Computed values

HSE06 predicts that Mg incorporated on the Al sublattice neighboring Zn incorporated on the Al sublattice in aluminum nitride (AlN) (spin-1/2 center with charge -1, near-Cs symmetry) has a net spin on all the Al atoms of 0.00 electrons, a net spin on all the Mg atoms of 0.01 electrons, a net spin on all the N atoms of 0.94 electrons and a net spin on all the Zn atoms of 0.05 electrons. r2SCAN on HSE06 geometries gives Al on La's site next to Y on La's site in hexagonal La2O3 (space group P-3m1) (charge +1, spin 1/2, about C1 symmetry) (remark: a lower, rearranged state exists) a net spin on all the Al atoms of 0.00 electrons, a net spin on all the La atoms of -0.01 electrons, a net spin on all the O atoms of 1.02 electrons and a net spin on all the Y atoms of -0.01 electrons. r2SCAN on HSE06 geometries gives Al incorporated on the Si sublattice neighboring antisite Si on the Hf sublattice in hafnium silicate (HfSiO4) (space group No. 141) (charge state -2, total spin 1/2, approximate point group C1) a net spin on all the Al atoms of 0.00 electrons, a net spin on all the Hf atoms of 0.01 electrons, a net spin on all the O atoms of 0.34 electrons and a net spin on all the Si atoms of 0.65 electrons. r2SCAN on HSE06 geometries gives Mg incorporated on the Al sublattice neighboring an Al-site vacancy in theta-alumina (q = -1, S = 3/2, at the Al site with 4 O neighbors (avg. 1.77 Å) and the Al site with 6 O neighbors (avg. 1.93 Å), approximately Cs symmetry) (remark: the ground state is unsure) a net spin on all the Al atoms of -0.04 electrons, a net spin on all the Mg atoms of 0.00 electrons and a net spin on all the O atoms of 3.04 electrons. HSE06 predicts that Al incorporated on the Ga sublattice neighboring Zn incorporated on the Ga sublattice in β-gallium oxide (charge +1, spin 1, on the Ga site with 4 O at a mean 1.84 Å and the Ga site with 6 O at a mean 2.00 Å, about C1 symmetry) has a net spin on all the Al atoms of -0.01 electrons, a net spin on all the Ga atoms of -0.04 electrons, a net spin on all the O atoms of 2.04 electrons and a net spin on all the Zn atoms of 0.01 electrons. PBEsol on HSE06 geometries predicts that Al incorporated on the Si sublattice neighboring antisite Si on the N sublattice in β-silicon nitride (space group No. 176) (q = +1, S = 1/2, 3-fold coordinated N site with a mean Si–N distance of 1.73 Å, approximate C1 symmetry) (remark: this charge is never the stable one) has a net spin on all the Al atoms of 0.09 electrons, a net spin on all the N atoms of 0.35 electrons and a net spin on all the Si atoms of 0.56 electrons. PBEsol on HSE06 geometries predicts that Al incorporated on the Hf sublattice neighboring a H interstitial in o-hafnium oxide (space group No. 29) (charge state -1, total spin 1/2, approximate point group C1) (remark: this charge is never the stable one; the electron may be partly the host's own) has a net spin on all the Al atoms of 0.00 electrons, a net spin on all the H atoms of 0.01 electrons, a net spin on all the Hf atoms of 0.63 electrons and a net spin on all the O atoms of 0.36 electrons. r2SCAN on HSE06 geometries gives Al incorporated on the Zr sublattice neighboring Ga incorporated on the Hf sublattice in HZO (HfZrO4) (space group No. 7) (spin-1/2 center of approximate C1 symmetry in the -1 charge state, polar o-phase, Hf and Zr ordered on alternate (001) planes) (remark: this charge is never the stable one) a net spin on all the Al atoms of -0.01 electrons, a net spin on all the Ga atoms of 0.00 electrons, a net spin on all the Hf atoms of 0.00 electrons, a net spin on all the O atoms of 1.03 electrons and a net spin on all the Zr atoms of -0.01 electrons. DD-PBE0 on HSE06 geometries gives Al incorporated on the Zr sublattice neighboring N incorporated on the O sublattice in monoclinic zirconia (space group No. 14) (q = +3, S = 1/2, 3-fold coordinated O site with a mean Zr–O distance of 2.09 Å, approximate C1 symmetry) a net spin on all the Al atoms of 0.01 electrons, a net spin on all the N atoms of 0.55 electrons, a net spin on all the O atoms of 0.40 electrons and a net spin on all the Zr atoms of 0.04 electrons.